Formula  Symmetry  Case  experimental value  Theory  Remark  Formation energy [eV per atom]
FeSiY  Pnma, No. 62  -  -  r2SCAN meta-GGA  -  -0.39
CoMnV$_{6}$  Cmmm, No. 65  Cmmm ordered phase  -  r2SCAN+rVV10  -  -0.10
Ti3Pd5  P4/mmm  -  -  r2SCAN meta-GGA  -  -0.64
Sr2YO3  P-3m1  P3m1 order with 17% unlike pairs  -  r2SCAN meta-GGA  -  -2.98
Al$_{4}$CoIr$_{2}$Ni  P4/mmm, No. 123  -  -  HSE06 hybrid DFT  doubtful: it includes the strain energy of another functional's geometry  -0.87
C$_{2}$NbTi  P4/mmm, No. 123  -  -  MACE-MPA-0 (machine-learned potential)  -  -0.74
CoRhPtNi  Pmmm  -  -  DFT (PBEsol)  -  0.00
ZrMn2Ga3  P4/mmm  -  -  MACE-MPA-0 (machine-learned potential)  doubtful: it relaxed to a cell whose proportions differ from the given one's by over 8%  -0.29
Cu$_{5}$Ta  P4/mmm, No. 123  -  -  RPA@r2SCAN  -  0.07
Mg$_{2}$S$_{2}$SeTeZn$_{2}$  Pm, No. 6  -  -  PET-OMat-S (machine-learned potential)  -  -0.92
Ag$_{4}$Si$_{2}$Sr$_{3}$  C2/m, No. 12  -  -  DFT (PBEsol)  -  -0.31
Pt$_{2}$Se$_{3}$Te$_{3}$V  P3m1, No. 156  -  -  MACE-MPA-0 (machine-learned potential)  doubtful: it includes the strain energy of another functional's geometry  -0.39
FNZn$_{2}$  I4$_{1}$/amd, No. 141  -  -  HSE06 hybrid DFT  doubtful: it includes the strain energy of another functional's geometry  -0.85
IrRh$_{7}$  Fm$\bar{3}$m, No. 225  -  -  SCAN  doubtful: it includes the strain energy of another functional's geometry  0.00
C$_{4}$Ta$_{2}$TiV  R3m, No. 160  -  -  DFT (PBEsol)  -  -0.69
C10H12Sb2O4  P-1  -  -  r2SCAN+D3(BJ)  -  -0.20
ClN$_{3}$O$_{3}$Ru  P6$_{3}$mc, No. 186  -  -  DFT-LDA  doubtful: it includes the strain energy of another functional's geometry  -0.39
Ga$_{5}$Mn$_{2}$Sc  I4/mmm, No. 139  FM spin arrangement  -  TM  doubtful: it includes the strain energy of another functional's geometry  -0.43
IrAlO4  Pmmm  Pmmm order with 50% unlike pairs  -  r2SCAN meta-GGA  -  -1.82
Al$_{2}$Ga$_{6}$S$_{3}$Se$_{5}$  P3m1, No. 156  -  -  r2SCAN+D3(BJ)  -  -0.77
hexagonal CW  P$\bar{6}$m2, No. 187  -  formation enthalpy -9.67 kcal/mol, or -0.21 eV/atom (α, 298.15 K)  BLYP  -  -0.20
C$_{4}$Fe$_{8}$Ga  I4/m, No. 87  -  -  DFT (PBEsol)  -  0.01
Ag2HgSiS4  Pmn21  -  -  r2SCAN meta-GGA  -  -0.43
SeTeW  C2/m, No. 12  ordering with C2/m symmetry, 55% of pairs unlike  -  PET-OMAD-S+D3(BJ) (machine-learned potential)  -  -0.29
BeCd3SeTe3  Amm2  -  -  LAK  doubtful: it includes the strain energy of another functional's geometry  -0.56
Al$_{3}$Ca$_{2}$MgNi$_{4}$  P$\bar{4}$m2, No. 115  -  -  r2SCAN-L  doubtful: it includes the strain energy of another functional's geometry  -0.36
MoSe$_{2}$Sn$_{2}$Te$_{4}$  P3m1, No. 156  -  -  r2SCAN+rVV10  doubtful: it includes the strain energy of another functional's geometry  -0.06
Ag$_{3}$Ca$_{4}$Rh  R$\bar{3}$m, No. 166  -  -  LAK  doubtful: it includes the strain energy of another functional's geometry  -0.25
GeMo$_{2}$Nb$_{4}$Si$_{3}$  Immm, No. 71  -  -  rev-vdW-DF2  doubtful: it includes the strain energy of another functional's geometry  -0.43
As$_{2}$BaCa$_{2}$OSr  I4mm, No. 107  -  -  SCAN  doubtful: it includes the strain energy of another functional's geometry  -1.95
Cr3Ga2  P4/mbm  -  -  DFT (PBEsol)  not the ground state  0.29
Br$_{4}$GeLi$_{2}$  I4/mmm, No. 139  -  -  DFT (PBEsol)  -  -1.06